DFT (PBEsol) gives TiRhZn in No. 164 an E_form of -0.59 eV atom⁻¹.